Calculated properties

Within r2SCAN meta-GGA, the (010) surface of Rb2LiVS4 (Fddd) (9.8 Å film) is found to have an ionization energy of 5.3 eV.
Within GGA-PBEsol, the (1 0 0) face of In3PAs2 (Imm2, orthorhombic) (8.5 Å thin film) is found to have an ionization energy of 5.0 eV.